Task: estimate the r2SCAN meta-GGA result for La2Rh3CuAs4 (P-4m2).
Answer: real part of the dielectric function at 633 nm 0.34 and imaginary permittivity ε″ at 633 nm 9.5

Task: estimate the r2SCAN + spin-orbit coupling result for C8H16N2NiS2 (C2/c).
Answer: valence-band spin splitting 0.00 meV, spin-splitting coefficient αVB 0.00 eV Å, SOC-induced conduction-band spin splitting 0.00 meV and spin-splitting coefficient α for conduction electrons 0.00 eV Å

Q: What does r2SCAN+U give for MnO(SeO4) (C2/c)?
A: The magnetic moment is 0.0 μB/atom.

Task: estimate the r2SCAN meta-GGA result for Li3PtIn3O8 (R-3m).
Answer: avg. Bader vol. (Li) 3.3 Å³, avg. Bader vol. (Pt) 12.3 Å³, avg. Bader vol. (In) 11.8 Å³ and avg. Bader vol. (O) 14.1 Å³

Q: What does HSE06 hybrid DFT give for MgCr2Ge4O12 (C2)?
A: The maximum absolute local magnetic moment on Cr (atomic-sphere integration) is 2.44 Bohr magnetons.

Task: estimate the r2SCAN+U shifted to the HSE06 gap result for NiAuF5 (C2/c).
Answer: direct absorption onset at α = 1 μm⁻¹ 3.28 eV, theoretical absorption edge offset above Eg 0.05 eV, direct absorption onset at α = 10 μm⁻¹ 4.03 eV, direct absorption coefficient at 589 nm 0.00 per μm and limiting efficiency of a 0.5-micrometre-thick solar cell based on the direct absorption spectrum 2.3 %

Q: What does r2SCAN meta-GGA give for Bi2O3 (bismuth oxide) (Pm)?
A: The formation energy per atom is -1.2 eV/atom.
In experiments on Bi2O3 (P21/c), the formation enthalpy is -573.9 kJ/mol.

Q: What does r2SCAN+U give for Ba3PuTi2O9 (P-3m1)?
A: The ⟨q_Bader⟩(Ba) is 1.58 e, the ⟨q_Bader⟩(Pu) is 2.38 e, the ⟨q_Bader⟩(Ti) is 2.37 e and the ⟨q_Bader⟩(O) is -1.32 e.

Q: What does r2SCAN meta-GGA give for Ni3PtO (Pm-3m)?
A: The B0 is 168 GPa.

Q: What does r2SCAN meta-GGA give for La4Ru (I41/amd)?
A: The orbital-resolved DOS at EF for La 5d (eV⁻¹ per La atom) is 1.03, the orbital-resolved DOS at EF for La 4f (eV⁻¹ per La atom) is 0.079 and the orbital-resolved DOS at EF for Ru 4d (eV⁻¹ per Ru atom) is 0.17.

Task: estimate the r2SCAN meta-GGA result for ordered Cd0.8Zn0.2O (R3m).
Answer: mn* parallel to the (001) plane 0.071 m0 and effective mass of electrons along the crystallographic c axis 0.079 m0

Task: estimate the r2SCAN meta-GGA result for YSc2Ru (Immm).
Answer: ⟨q_Bader⟩(Y) 0.95 e, ⟨q_Bader⟩(Sc) 0.98 e and ⟨q_Bader⟩(Ru) -2.91 e

Task: estimate the r2SCAN+rVV10 result for Ba6PdP2 (C2/m).
Answer: B/G 2.21, longitudinal sound velocity vL 2.39 km/s, shear sound velocity 1.27 km/s, Debye sound velocity vD 1.42 km/s, θ_Debye 117 K and κL,min 0.21 W m-1 K-1

Task: estimate the r2SCAN+rVV10 result for (AsCl4)(AsF6) (P4/n).
Answer: elastic tensor component C16 0.1 GPa

Q: What does r2SCAN meta-GGA give for BaRh(SO4)2 (P-1)?
A: The effective mass of holes at 3° to the a-axis is 4.5 m0 and the hole effective mass mh* at 4° from the b* axis is 45 m0.

Q: What does r2SCAN meta-GGA give for the 121Sb Mössbauer spectrum of NiSbAs (Pmn21)?
A: The Sb Mössbauer shift δ (w.r.t. InSb) is -1.01 mm/s, the antimony nuclear quadrupole coupling e²Qq is -4.38 mm/s, the principal component of the electric field gradient at the antimony site is 10.0 ×10²¹ V/m² and the quadrupole asymmetry parameter for antimony is 0.48.